Computed values

## a stack of MoSe2, WSe2 and MoSe2 (bottom to top) in AbA BaB AbA stacking, sites lettered from the bottom, anions in capitals, strained to a common lattice
HSE06 on r²SCAN+rVV10 geometries results
remark: not checked against measurements
theoretical band gap: 1.57 eV

## glassy Ga$_{2}$O$_{3}$, Ga atom (neighbours O at 1.83, 1.83, 1.91, 2.06 and 2.12 Å; nearest metal Ga at 3.11 Å; 5.07 Å from the defect) at an O vacancy holding one H (charge 0; as H on metal; the missing O was bonded to 3 Ga; nearest metals Ga at 1.6 Å, Ga at 2.0 Å, Ga at 2.1 Å, Ga at 3.3 Å and Ga at 3.4 Å)
LAK on r²SCAN geometries results
remark: not checked against measurements; a learned potential made the glass; the isotropic part lacks core polarization; this form is never the stable one in HSE06
isotropic ⁶⁹Ga hyperfine coupling: 75.2 MHz
principal ⁶⁹Ga hyperfine value (smallest in size): 72.6 MHz
principal ⁶⁹Ga hyperfine value (middle in size): 72.8 MHz
principal ⁶⁹Ga hyperfine value (largest in size): 80.1 MHz

## Si(100)-(2×1) with the dangling bond of each dimer atom saturated by H, band of the bend of SiH bonded to Ru and three Si (the lower in wavenumber of 2 such; one mode per cell) at the reacting site after the step Si-H* + RuCp2 → Si-Ru(C5H5)* + CpH, 1.2 nm² supercell
r²SCAN+rVV10 results
remark: not checked against measurements; this method's intensities are noisy on Si and Ge, and weak ones by twofold or more; the product may have lower forms
infrared intensity (per cell, field normal to the surface): 0.9 km/mol

## bare rutile TiO2(110), reaction Ti* + SiCl4(g) → [1 Si in Ti's place]* + TiCl4(g) at a top Ti atom (originally bonded to 5 O), 1.15 nm² cell
HSE06-D3(BJ)//r²SCAN+rVV10 results
remark: not checked against measurements; sensitive to the slab's thickness
reaction energy of the conversion: 0.10 eV

## pair of neutral Cu and Ge atoms in vacuum, lowest state found, E(AB) − E(A) − E(B)
scalar-relativistic MP2 results
remark: not checked against measurements
interaction energy (1.5 Å apart): 6.698 eV
interaction energy (1.6 Å apart): 3.072 eV
interaction energy (1.8 Å apart): -0.610 eV
interaction energy (2 Å apart): -1.878 eV

## gas-phase ion-pair formation e⁻ + SnMe3I → SnMe2I⁺ + CH3⁻ + e⁻
ωB97M-V//ωB97X-D3(BJ) results
remark: not checked against measurements
thermochemical threshold energy at 0 K: 9.67 eV

## amorphous phase of InGaZnO$_{4}$ (3 K/ps quench), O atom (of a hydroxyl; neighbours Zn at 1.99 Å (which has 5 O), Zn at 2.00 Å (4 O), In at 2.24 Å (7 O); H at 0.984 Å; 0.98 Å from the defect) at interstitial H (charge -1; as a hydroxyl; nearest metals Ga at 2.4 Å, Zn at 2.5 Å, Zn at 2.6 Å, In at 2.7 Å and In at 2.8 Å)
r2SCAN results
remark: such values missed their lab check; a learned potential made the glass; metals trap two of the electrons, and in HSE06 such forms are almost never as stable as charge +1; includes a lasting rearrangement of the glass
quadrupole coupling C_Q of ¹⁷O: -5.09 MHz
field-gradient asymmetry η: 0.43

## wurtzite AlN with La on 8.33% of the cation sites, stress-free, one quasi-random Al44La4N48 cell, single domain
HSE06 results
remark: the same calculation in r2SCAN+rVV10 missed its lab check
piezoelectric constant d33: 6.3 pm/V
piezoelectric constant d31: -2.7 pm/V
piezoelectric constant d15: -4.3 pm/V
piezoelectric constant d33,f of a clamped film (along c): 4.53 pm/V

## pair of neutral He and Lu atoms in vacuum, lowest-lying state found, central collision (b = 0), energy in the centre-of-mass frame
scalar-relativistic ωB97M-V results
remark: not checked against measurements
distance of closest approach (at 1 eV): 1.816 Å
distance of closest approach (at 3 eV): 1.508 Å
distance of closest approach (at 10 eV): 1.208 Å
distance of closest approach (at 30 eV): 0.934 Å
distance of closest approach (at 100 eV): 0.660 Å
distance of closest approach (at 300 eV): 0.4656 Å

## α-cristobalite SiO$_{2}$(101) with 4.9 Q³ silanols/nm², Hf atom (in CH3Cl2HfO; bonded to O and 2 Cl, and to 2 O of the surface) of the adsorbed product of the step O-HfCl3* + MeOH → O-HfCl2(OMe)* + HCl (earlier: HfCl4 binds at O-H and loses Cl as HCl), coverage = 0.61/nm2
r²SCAN ΔSCF on r²SCAN+rVV10 geometries results
remark: not checked against measurements; the product may have lower forms; less sure for a transition metal in a compound
core-level Hf 4f7/2 binding-energy shift (relative to Hf bonded to 4 Cl in gaseous HfCl4): -1.45 eV
initial-state part of the Hf 4f7/2 shift (relative to Hf bonded to 4 Cl in gaseous HfCl4): -0.93 eV
final-state (screening) part of the Hf 4f7/2 shift (relative to Hf bonded to 4 Cl in gaseous HfCl4): -0.52 eV

## aqueous cleavage of the Si-O bond of Si(OH)2-O in the ring Si(OH)2O(SiH2O)3 (a cluster model of SiO2) by HF with H3O⁺, with 3 extra water molecules treated explicitly, 1 mol L⁻¹ preassembled etchant, via an associative pathway
ωB97M-V/SMD//B3LYP-D4 results
remark: this method missed its lab check
Gibbs energy barrier at 25 °C (largest rise from the reactants or any minimum reached first): 59.2 kJ/mol
log10 of the Eyring rate per bond in s⁻¹ (25 °C, 1 mol/L of preassociated etchant): 2.4

## surface reaction CH$_{3}$CH(CH$_{3}$)NC(CH$_{3}$)NC(CH$_{2}$)CH$_{2}$(ads) + O(ads) → CH$_{3}$C(CH$_{3}$)NC(CH$_{3}$)NC(CH$_{2}$)CH$_{2}$(ads) + OH(ads) on Cu(111)
rev-vdW-DF2 results
remark: not checked against measurements
reaction energy (each species adsorbed separately): 0.14 eV

## Al on the Sc site at the coincidence interface between Al$_{3}$Sc(111) and N-terminated TiN(111), antisite coverage of 1 per 0.87 nm², lattice matching 1:4 (surface cells), θ = 0°, ε(TiN) = -3.4%, -3.4%
r2SCAN results
remark: not checked against measurements; an idealized interface, with no sites tried inside the TiN; may not be fully relaxed; the conductor would break within itself first
free-surface segregation energy from a substitutional site in bulk Al3Sc (negative if bound) (antisite atom on the TiN fracture surface): -2.61 eV

## wurtzite AlN with Ca on 8.33% of the cation sites and Zr on 8.33% of the cation sites, (0001) film at -1% biaxial strain, one quasi-random Al40Ca4Zr4N48 cell, single domain
r2SCAN results
remark: the same calculation in r2SCAN+rVV10 missed its lab check
piezoelectric constant d33,f of a clamped film (along its normal): 4.65 pm/V

## amorphous InGaZnO_x (In/Ga/Zn molar ratio 2/1/2), Zn atom (bonded to 4 O; 3.52 Å from the defect) at interstitial H (charge -1; as H on metal; nearest metals Ga at 1.7 Å, In at 1.9 Å, In at 3.0 Å, Ga at 3.0 Å and In at 3.2 Å)
r2SCAN results
remark: such values missed their lab check; a learned potential made the glass; usually not the lowest form at this charge
quadrupole coupling C_Q of ⁶⁷Zn: 17.9 MHz
field-gradient asymmetry η: 0.71

## bixbyite In$_{2}$O$_{3}$, Hf–O defect pair (Hf$_{In}$–O$_{i}$), In site (6 × O, 2.13–2.23 Å), q = -1
r2SCAN results
remark: such values missed their lab check
initial-state O 1s binding-energy shift from the perfect crystal (one atom 1.0 Å from the defect's centre): -1.63 eV
initial-state O 1s binding-energy shift from the perfect crystal (one atom 2.1 Å from the defect's centre, the 3rd highest in value of 3 sorts there): -1.01 eV
initial-state O 1s binding-energy shift from the perfect crystal (one atom 2.1 Å from the defect's centre, the 2nd highest in value of 3 sorts there): -0.68 eV
initial-state O 1s binding-energy shift from the perfect crystal (one atom 2.1 Å from the defect's centre, the highest in value of 3 sorts there): -0.53 eV
initial-state O 1s binding-energy shift from the perfect crystal (one atom 2.6 Å from the defect's centre): -0.35 eV
initial-state O 1s binding-energy shift from the perfect crystal (one atom 3.0 Å from the defect's centre): -0.36 eV

## one CO2 molecule on free-standing monolayer h-BN with a triangular nine-atom hole (six B and three N) whose 9 rim atoms each carry one H
RPBE-D3(0) on r²SCAN+rVV10 geometries results
remark: r2SCAN+rVV10 missed its lab check on the few such cases measured; partly strain, at r2SCAN+rVV10's lattice constant; only a gas that has settled in a well meets a barrier
energy relative to the free gas (at the transition state for passing through): -0.133 eV

## pair of neutral Ca and Pb atoms in vacuum, lowest state found, E(AB) − E(A) − E(B)
scalar-relativistic LDA results
remark: not checked against measurements
interaction energy (0.7 Å apart): 745.0 eV
interaction energy (0.8 Å apart): 452.9 eV
interaction energy (0.9 Å apart): 287.8 eV

## HfO$_{2}$ with an amorphous structure, reaction Hf-O + NH3 → Hf-NH2 + H-O of one molecule with one Hf-O bond, averaged over 3 representative bonds
r²SCAN on r²SCAN+rVV10 geometries results
remark: barely checked against measurements; a learned potential made the glass; probably about 0.2 eV too low, to judge by coupled cluster on molecules; the search is unsure in glasses with a metal; at some sites the attacked bond doesn't fully break
transition-state energy (relative to the free gas and the empty glass): 2.91 eV

## gas-phase dissociation Mo(NtBu)2Br → Mo(NtBu)2 + Br
ωB97M-V//ωB97X-D3(BJ) results
remark: not checked against measurements; a ground state's spin is unsure
bond dissociation energy at 0 K: 4.08 eV

## aqueous [In(C6H6O7)(H2O)4]⁺, pentagonal bipyramidal, singlet, ligand bound by 1 alcohol OH and 2 carboxyl O, protonated at carboxyl O and coordinated alcohol O; ligand, in any protonation state: citrate
ωB97M-V/SMD//B3LYP-D4 with no outer waters results
intrinsic atomic orbital charge on In: 1.62 e
intrinsic atomic orbital charge on the citrate ligand: -1.30 e
mean intrinsic atomic orbital charge per water ligand: 0.17 e
intrinsic atomic orbital charge on the most positive H: 0.445 e

## Ru(cyclo[C(CHCH3)CHCHCHCHCH])(chd) adsorbed on Ru(0001), chd: 1,3-cyclohexadiene
r²SCAN+rVV10//rev-vdW-DF2 results
remark: the same calculation in rev-vdW-DF2 missed its lab check
formation energy (against Ru(s), CH4(g) and H2(g)): 12.07 eV

## SiCl2I adsorbed on Si-terminated NiSi2(111)
rev-vdW-DF2 results
shortest bond from adsorbate Si to surface Si: 2.35 Å
Cl-Si bond length within the adsorbate: 2.07 Å
Si-I bond length within the adsorbate: 2.48 Å

## clean (11$\bar{2}$0) GaN, reaction AlCl3(g) → AlCl2* + Cl* (dissociative adsorption; AlCl2 goes to the N atom and Cl to the Ga atom) at two bonded surface atoms (bare Ga and bare N), 1.14 nm² surface cell
r²SCAN+rVV10 results
change in the cell's outward dipole (at the transition state, from the surface before the step): -0.21 e Å
change in the cell's outward dipole (with the products adsorbed, from the surface before the step): -0.35 e Å

## amorphous WO$_{3}$ with an OH density of 4.1 nm⁻², as a model of native W oxide, tetrakis(dimethylamido)hafnium adsorbed on a full inhibitor layer of acetic acid (bound by AcOH + OH* → C2H3O2* + H2O; 3.4 per nm²), 1.46 nm² surface unit cell
r²SCAN+rVV10 results
remark: not checked against measurements; may be too low, as electrons probably enter the slab's coarsely sampled conduction band; one patch of a glass that a learned potential made
molecular adsorption energy (negative if bound): -1.69 eV

## C14 Laves phase Li2Ca (P63/mmc), r2SCAN structure
LAK + Boltzmann transport with a constant mean free path results
remark: the same calculation in r2SCAN missed its lab check
apparent carrier density from the size of the mean Hall coefficient at 295 K: 11.3 ×10²² cm⁻³
Hall mobility at 295 K per nm of mean free path: 0.412 cm²/(V s)

## monoclinic ZrO2 (P21/c), Ge on Zr's site next to N on O's site, charge +3, at a 3-fold site of O, C1 symmetry
PBEsol at r²SCAN's lattice results
mean distance from N to 2 O neighbours (for the defect's N): 1.414 Å

## the gas-phase dissociative ionization e⁻ + GeCl2 → GeCl⁺ + Cl + 2 e⁻
PBE0-D3(BJ)//ωB97X-D3(BJ) results
remark: not checked against measurements
thermochemical threshold energy at 0 K: 11.49 eV

## amorphous In-Ga-Zn oxide (In:Ga:Zn = 4:1:1), In atom (bonded to 6 O at 2.09 to 2.34 Å), defect-free, quenched sample 4
HSE06 on r²SCAN geometries results
remark: such values missed their lab check, which had only other elements; a learned potential made the glass
quadrupole coupling C_Q of ¹¹⁵In: -171 MHz

## V_O near the a-HfO$_{2}$/a-InGa$_{3}$Zn$_{2}$O$_{8}$ interface, 0.7 Å into the amorphous InGa3Zn2O8 from interface 1, total charge +2, reaction: H in the O vacancy + H on a nearby anion → the vacancy + H2
HSE06 results
remark: one path at one site in one model; the H2 is bound to the site; the end is hardly a minimum; not checked against measurements
reverse barrier: 0.02 eV

## clean TiN (100) facet, reaction [C4H9O3P]H* + MoOCl4 → [C4H9O3P]MoOCl3* + HCl at a full inhibitor layer of butylphosphonic acid (bound by BuPO3H2 → PC4H10O3* + ½ H2; 5.6 per nm²), 1.78 nm² surface unit cell
r²SCAN+rVV10 results
remark: not checked against measurements; from a constrained structure, not a true saddle; its electronic state is in doubt; the adsorbed precursor is ionized, so this holds only at about one per cell
activation barrier (from the adsorbed state): 6.19 eV

## the reaction CNH* → NH* + C* on Co/Si-terminated CoSi(100)
RPBE//rev-vdW-DF2 results
remark: not checked against measurements; the surface itself rearranges
reaction energy (each species adsorbed separately): 1.34 eV